First-principles data

| Formula | Case | Theory | Remark | Result |
|---|---|---|---|---|
| 4H-SiC substrate with its polar faces covered by nitrided SiO2 | Si atom (bonded to 3 C at 1.97 to 2.01 Å; 3.0 Å from the defect's centre; 0.5 Å into the 4H-SiC from the interface at the Si face (0001) of 4H-SiC) at an O vacancy with added H (charge -1; 1.6 Å into the amorphous SiO2 from the interface at the Si face (0001) of 4H-SiC) in a stack | HSE06 ΔSCF | atoms' shifts narrowly missed their lab check; one small model of the interface; a lower structure may be missing; the frozen core made Si's shifts 12% too large in test molecules | Si 2p binding energy minus its average over interior sites of the 4H-SiC without the defect -2.26 eV |
| SiO2 film on the Si(111) substrate | Si atom (bonded to 4 Si at 2.36 to 2.42 Å; 2.4 Å from the defect's centre; 1.5 Å into the Si from the interface) at a Si vacancy (charge 0; 0.9 Å into the Si from the interface) in a stack | r2SCAN ΔSCF on HSE06 geometries | atoms' shifts narrowly missed their lab check; one small model of the interface; the frozen core made Si's shifts 12% too large in test molecules | Si 2p binding energy shift with respect to the average in the interior of defect-free silicon -0.14 eV |